Calculated properties

Task: estimate the ωB97X-D3(BJ) result for gaseous Ta(SiH3)F4.
Answer: dipole moment 0.47 D

Q: What does GGA-PBEsol give for vacancy-compensated Ti-doped Al0.67Sc0.33N in the layered hexagonal phase, kept flat, with 12.5% Ti and 4.17% vacancies per cation site (stress-free, one quasi-random Al24Sc16Ti6N48 cell) (remark: not checked against measurements)?
A: The lattice constant a is 3.469 Å and the lattice constant c is 4.270 Å.

Task: estimate the r²SCAN on HSE06 geometries result for a H interstitial in zincblende SiGe [F-43m, no. 216] (an ordered alloy, charge 0, spin 1/2, about C3v symmetry, nucleus: Si with 4 Ge at 2.40 to 2.41 Å and 1 H at 2.54 Å, 5.92 Å from the atom with the most spin, mean of 3 alike) (remark: this charge is never the stable one; probably depends on the cell's size; sensitive to the k-mesh).
Answer: net spin on the atom (in its Voronoi cell) 0.015 electrons

Q: What does r²SCAN molecular dynamics give for one impact of a neutral 25 eV H atom on clean Si(100) (p(2×2), buckled dimers) (incident along the normal, aimed at a point 0.1 Å from the highest Si atom, on a line that passes 0.10 Å from Si at the top and 1.82 Å from Si 1.4 Å below the top, slab at 0 K, depths below the host's highest atom, negative above it) (remark: the pseudopotentials make the closest collision's repulsion too low; one trajectory, not a mean)?
A: The kinetic energy of the projectile (at 0.1 fs) is 25.13 eV, the kinetic energy of the projectile (at 1 fs) is 25.57 eV, the kinetic energy of the projectile (at 1.9 fs) is 27.28 eV, the kinetic energy of the projectile (at 2.8 fs) is 26.45 eV, the kinetic energy of the projectile (at 3.9 fs) is 0.74 eV and the kinetic energy of the projectile (at 4.4 fs) is 9.81 eV.

Q: What does PBEsol on HSE06 geometries give for the model's 3 O atoms bonded to two Zn and one Ga in the amorphous InGa3Zn2O8 in a stack of amorphous InGa3Zn2O8 capped with amorphous HfO2 (remark: atoms' shifts narrowly missed their lab check; one small model of the interface)?
A: The mean initial-state O 1s binding-energy shift (relative to the mean line inside the amorphous InGa3Zn2O8) is -0.73 eV, the lowest initial-state O 1s binding-energy shift (relative to the mean line inside the amorphous InGa3Zn2O8) is -1.02 eV and the highest initial-state O 1s binding-energy shift (relative to the mean line inside the amorphous InGa3Zn2O8) is -0.32 eV.

Task: estimate the scalar-relativistic Hartree-Fock result for an isolated pair of neutral Ru and W atoms (lowest electronic state found, spin-unrestricted) (remark: unlike r2SCAN's).
Answer: net number of unpaired spins (0.8 Å apart) 4, net number of unpaired spins (0.9 Å apart) 4, net number of unpaired spins (1 Å apart) 4, net number of unpaired spins (1.1 Å apart) 4, net number of unpaired spins (1.8 Å apart) 0.00 and net number of unpaired spins (2 Å apart) 0.00

Task: estimate the r²SCAN result for W on Hf's site in monoclinic HfO2 [P21/c] (net spin 2 μB at charge -2 and 1 μB at charge -3, in a metastable form at charge -2) (remark: one charge is never the lowest (negative U); the same atoms are lower as another defect; the host also self-traps holes; such energies were too low in their lab check).
Answer: vertical emission energy if radiative (hole capture at charge -3) 3.19 eV

Task: estimate the r²SCAN result for R3m InGaZnO4 with Ti substituted for 6.25% of the Zn atoms (7.7×10²⁰ cm⁻³) (crystal with Ga and Zn in separate layers, periodic array of neutral dopants, at the undoped r2SCAN lattice, no spin-orbit coupling) (remark: not checked against measurements).
Answer: calculated band gap of the undoped host 1.746 eV

Q: What does rev-vdW-DF2//r²SCAN+rVV10 give for the reaction Hf* + 4 F* + PMe3(g) → Hf vacancy + HfF4(PMe3)(g) at a top Hf atom (originally bonded to 6 F) on HfF4(100) (1.52 nm² cell) (remark: not checked against measurements)?
A: The overall reaction energy per atom removed is 1.84 eV.

Task: estimate the rev-vdW-DF2 result for an ordered monolayer of the carboxylic acid C13H10O2 (R-COOH → RCOO* + H*, R = biphenyl-4-yl, H* on a surface anion) on pristine (101) face of TiO2 in the anatase structure (5.17 molecules per nm², 2 per cell) (remark: not checked against measurements; protons moved, so the layer isn't quite the equation's product).
Answer: reaction energy per molecule (from the uncoated surface and the gas, negative if favourable) -1.45 eV and reaction energy per area (from the uncoated surface and the gas, negative if favourable) -7.5 eV/nm²

Q: What does ωB97M-V//ωB97X-D3(BJ) give for MoCl4 + (CH3)3CNH2 → Mo((CH3)3CNH)Cl3 + HCl (protonolysis, gas phase) (remark: this method missed its lab check on activation energies)?
A: The activation enthalpy at 298 K (from separated reactants, triplet path) is 29.3 kJ/mol.

Q: What does HSE give for a N dopant on an O site in InGaZnO4 (indium gallium zinc oxide) [P2/m, no. 10] (Ga and Zn ordered in rows, charge +1, spin 1, on the O site with 2 Ga and 2 Zn at a mean 1.99 Å, about Cs symmetry, nucleus: In with 6 O at 2.14 to 2.21 Å, 4.59 Å from the atom with the most spin, mean of 2 alike) (remark: this charge is never the stable one)?
A: The quadrupole coupling eQVzz/h of ¹¹⁵In is 144 MHz, the field-gradient asymmetry η is 0.69, the net spin on the atom (in its Voronoi cell) is 0.000 electrons, the net s spin on the atom (in its PAW sphere) is -0.001 electrons and the net d spin on the atom (in its PAW sphere) is 0.001 electrons.

Task: estimate the r²SCAN result for an Os dopant on an Al site in α-aluminum(III) oxide [R-3c, no. 167] (net spin 3 μB at charge +2 and 2 μB at charge +1) (remark: such energies were too low in their lab check).
Answer: vertical emission energy if radiative (electron capture at charge +2) 4.47 eV, vertical photoionization energy (electron release from charge +1) 6.46 eV, vertical emission energy if radiative (hole capture at charge +1) 0.69 eV and vertical photoionization energy (hole release from charge +2) 2.69 eV

Task: estimate the r²SCAN+rVV10 result for the clean (10-10) surface of AlN following HCl adsorption to a coverage of 1.1 molecules/nm² (0.93 nm² cell).
Answer: mean Bader charge (added H bonded to 1 N) 0.37 e and mean H-N bond length (added H bonded to 1 N) 1.022 Å

Q: What does PBE0-D3(BJ)//ωB97X-D3(BJ) give for the gas-phase dissociative electron attachment e⁻ + AlH2(tBu) → AlH(tBu) + H⁻ (remark: not checked against measurements)?
A: The thermochemical threshold energy at 0 K is 2.76 eV.

Task: estimate the B2GP-PLYP-D3(BJ)//ωB97X-D3(BJ) result for the gas-phase dissociative electron attachment e⁻ + ZrCl3(NHMe) → ZrCl2(NHMe)⁻ + Cl (remark: not checked against measurements).
Answer: thermochemical threshold energy at 0 K 4.19 eV

Q: What does r²SCAN on r²SCAN+rVV10 geometries give for reacted SiMe3Cl (split into C3H9Si (on Ta) and Cl (on Ta)) on bare, distorted (100) surface of cubic TaN (coverage 0.65 per nm²) (remark: the thin slab distorts; the surface is metastable, as it has a lower form; other products may be lower)?
A: The work function with the adsorbate is 3.75 eV.

Q: What does harmonic transition-state theory on r²SCAN+rVV10//rev-vdW-DF2 give for the reaction AlHI* → AlI* + H* on Al/Ni-terminated NiAl(110) (remark: the same calculation in rev-vdW-DF2 missed its lab check on barriers)?
A: The log10 of the forward rate constant in s⁻¹ (200 °C) is 12.7, the log10 of the forward rate constant in s⁻¹ (300 °C) is 12.8, the log10 of the forward rate constant in s⁻¹ (400 °C) is 12.9 and the log10 of the backward rate constant in s⁻¹ (300 °C, per site at unit coverages) is 11.0.

Q: What does r²SCAN give for an O atom (bonded to 2 In and 2 Zn at 1.95 to 2.08 Å) in amorphous In-Zn mixed oxide with a molar In-to-Zn ratio of 1:3 (defect-free, quenched sample 3) (remark: such values missed their lab check; a learned potential made the glass)?
A: The quadrupole coupling C_Q of ¹⁷O is 3.53 MHz and the field-gradient asymmetry η is 0.59.

Q: What does r²SCAN give for Si (Fd-3m) doped with 0.463 at.% substitutional As (2.3×10²⁰ cm⁻³) (periodic array of neutral dopants, at the undoped r2SCAN lattice, no spin-orbit coupling) (remark: not checked against measurements)?
A: The band velocity relative to the undoped band's (corrected for the array's band folding, at the Fermi surface) is 0.97, the spectral weight kept by the unfolded band (at the Fermi surface) is 96 %, the share of the band on As (at the Fermi surface) is 3.0 % and the share of the band on the replaced atom before doping (at the Fermi surface) is 0.5 %.

Task: estimate the r²SCAN result for an O atom (bonded to 2 In and 1 Zn; to 3 In and 1 Zn without the defect; 3.19 Å from the defect) at an O vacancy (charge 0; the missing O was bonded to 3 In and 1 Zn; nearest metals In at 1.7 Å, Zn at 1.8 Å, In at 2.2 Å, In at 3.0 Å and In at 3.3 Å) in amorphous In-Zn oxide (In:Zn = 2:1) (remark: such values missed their lab check; a learned potential made the glass; it may ionize in a larger cell).
Answer: quadrupole coupling C_Q of ¹⁷O -1.49 MHz and field-gradient asymmetry η 0.69

Task: estimate the HSE06 on r²SCAN+rVV10 geometries result for Gd-substituted polar orthorhombic ZrO2 with Gd on 6.25% of cation sites and 1.56% of the O sites vacant to compensate it ((001) film at +3% biaxial strain, one quasi-random Zr30Gd2O63 cell) (remark: not checked against measurements; 4f levels left out).
Answer: calculated band gap (counting any defect levels) 4.96 eV

Task: estimate the transition-state theory on rev-vdW-DF2//r²SCAN+rVV10 (no better than guessing on published processes) result for the initial uptake of HfCl4 after the inhibitor butylphosphonic acid (100 Pa; a full layer wherever it stays) on pristine Mo(110) compared to a-SiO2 with a surface OH density of 4.1 per nm² (precursor at 10 Pa) (remark: this method missed its lab check on sticking probabilities; first steps on ideal surfaces, not a film's selectivity; one patch of a glass that a learned potential made; the slab has a lower form; this approach missed its lab check on selectivity; uptake on Mo(110) is rough; uptake on SiO2 may be too high).
Answer: log10 of the uptake rate on Mo(110) over that on SiO2 (150 °C) -18.9 and log10 of the uptake rate on Mo(110) over that on SiO2 (250 °C) -16.2

Q: What does harmonic transition-state theory on r²SCAN+rVV10//rev-vdW-DF2 give for the reaction CH2CH* → CH2C* + H* on Rh(111) (remark: the same calculation in rev-vdW-DF2 missed its lab check on barriers; the slab's lower magnetic state isn't used)?
A: The log10 of the forward rate constant in s⁻¹ (200 °C) is 12.4, the log10 of the forward rate constant in s⁻¹ (300 °C) is 12.6, the log10 of the forward rate constant in s⁻¹ (400 °C) is 12.6 and the log10 of the backward rate constant in s⁻¹ (300 °C, per site at unit coverages) is 7.3.

Q: What does HSE06 (partly with r²SCAN force constants) + T-matrix and Boltzmann transport give for a Cr dopant on a B site in cubic boron monoarsenide [F-43m, no. 216] (charge +1, 2 unpaired electrons, no free-carrier scattering) (remark: the same calculation in r2SCAN missed its lab check on dopants that give free carriers; leaves out scattering by the defect's spin or reorientation; rough, as it's largely extrapolated to long waves; from a small supercell, whose images affect the defect strongly)?
A: The lattice thermal conductivity at 300 K (1e21 defects/cm³) is 37.8 W/(m K).

Task: estimate the r²SCAN result for an O atom (bonded to 3 In and 1 Ga; to 2 In and 1 Ga without the defect; 2.82 Å from the defect) at interstitial H (charge +1; as a hydroxyl; nearest metals In at 2.5 Å, In at 2.7 Å, In at 2.7 Å, Ga at 2.8 Å and Ga at 2.9 Å) in amorphous In-Ga mixed oxide with a molar In-to-Ga ratio of 3:1 (remark: such values missed their lab check; a learned potential made the glass; includes a lasting rearrangement of the glass).
Answer: quadrupole coupling C_Q of ¹⁷O 2.78 MHz and field-gradient asymmetry η 0.44

Q: What does LC-ωPBE-D3(BJ)/SMD//B3LYP-D4 give for the cleavage of the Si-N bond in Si(NH2)3-NHSiF3 (a Si3N4 model cluster) by aqueous F⁻ (3 further explicit waters, etchant at 1 mol/L, associative path) (remark: this method missed its lab check; the change with temperature is unreliable; ωB97M-V's Si-N barriers are far below those from measured etch rates)?
A: The log10 of the Eyring rate per bond in s⁻¹ (80 °C, 1 mol/L of etchant) is -2.3.

Q: What does transition-state theory on HSE06-D3(BJ)//r²SCAN+rVV10 give for the reaction C2H2N3* + H2 → triazole + H* at a full inhibitor layer of 1,2,4-triazole (bound by triazole + NH2* → C2H2N3* + NH3; 3.4 per nm²) on amorphous Si3N4 with surface densities of 4.3 NH2 and 4.3 NH per nm² (1.16 nm² cell, gas at 10 Pa) (remark: r2SCAN+rVV10 missed its lab check on layers' densities and losses; its edge-sharing tetrahedra may be unusually reactive; one patch of a glass that a learned potential made; the slab has a lower form)?
A: The Arrhenius activation energy of the reaction from the adsorbed state (250 °C) is 3.10 eV, the log10 of the rate constant of the reaction from the adsorbed state in s⁻¹ (250 °C) is -16.8 and the log10 of the reaction probability per collision (250 °C) is -30.1.

Q: What does optB88-vdW//rev-vdW-DF2 give for the CHCHC* → C2H2* + C* step on silicon-terminated C54-TiSi2(111) (remark: not checked against measurements; the surface itself rearranges)?
A: The reaction energy (each species adsorbed separately) is -0.13 eV.

Task: estimate the r²SCAN+rVV10 result for a C atom (in C3H9Si; bonded to 3 H and Si; one of 3 alike) of reacted SiHMe3 (split into C3H9Si (on O) and H (on Si)) on dried a-SiO2 with strained, exposed Si atoms and 1.4 free OH groups per nm² (coverage 0.69 per nm²) (remark: one small patch, and a learned potential made the glass; the surface is metastable, as it has a lower form; other products may be lower).
Answer: shortest bond length C-H 1.09 Å, longest bond length C-H 1.10 Å, bond length C-Si 1.86 Å and height above the adsorbate-free surface's top heavy atom -0.1 Å

Q: What does PBE0-D3(BJ)/SMD//B3LYP-D4 give for aqueous Ge-H scission on germanium (Ge(GeH3)2(OH)-H cluster) with F⁻ as the etching species (3 further explicit waters, etchant at 1 mol/L, direct path with no adduct) (remark: this method missed its lab check)?
A: The Gibbs energy of the reactant complex relative to the separated reactants (25 °C) is 23.4 kJ/mol, the Gibbs energy of the intermediate relative to the separated reactants (with the bond broken and a new group on the center, 25 °C) is 137.7 kJ/mol, the Gibbs energy of the second transition state relative to the separated reactants (H transfer, 25 °C) is 135.5 kJ/mol and the Gibbs energy of the product complex relative to the separated reactants (25 °C) is 42.4 kJ/mol.

Q: What does r²SCAN+rVV10 give for the reaction O-H* + GaEt3 → O-GaEt2* + C2H6 (first ligand exchange) on hydroxylated β-Ga2O3(010) with a terminal-OH coverage of 5.8 per nm² and a bridging-OH coverage of 5.8 per nm² (1.37 nm² cell)?
A: The length of the new Ga-O bond in the product is 1.92 Å.